DFT results

formula, symmetry, theory, average interband ε₂ between 800 and 2500 nm
tetragonal Al2RuSc3, "P4/mmm, no. 123", r²SCAN, 18
tetragonal Hg3OsSc4, "P4/mmm, no. 123", r²SCAN, 12